Computed values

m-HfO2, C_O-H_i complex, O site in a shell of 4 Hf, mean radius 2.20 Å, charge states -2 and -3 with net moments of 1 μB and 0 μB respectively
functional: r²SCAN
remark: one charge is never the lowest (negative U); the pair isn't bound at some charges; such values missed their lab check
luminescence band width at 0 K for capture of an electron by the defect with charge -2: 0.49 eV

β-Si3N4 (#176), P_N defect, N site in a shell of 3 Si, mean radius 1.73 Å, charge states +2 and +1 with net moments of 0 μB and 1 μB respectively
functional: r²SCAN
remark: one charge is never the lowest (negative U); such values missed their lab check
luminescence band width at 0 K for capture of an electron by the defect with charge +2: 0.62 eV

4H-SiC (#186), V_C defect, at a cubic (k) C lattice site, total spin moment 0 μB in the 0 charge state and 1 μB in the -1 charge state
functional: r²SCAN
remark: a lower electronic state was found; one charge is never the lowest (negative U); such values missed their lab check
free-to-bound emission linewidth at 0 K (hole capture in charge state -1): 0.38 eV

c-Si, S_Si-C_i complex, total spin moment of 1 μB in the +1 charge state and 0 μB in the 0 charge state
functional: DD-r2SCAN
remark: the same atoms are lower as another defect; such values missed their lab check
luminescence band width at 0 K for capture of an electron by the defect with charge +1: 0.14 eV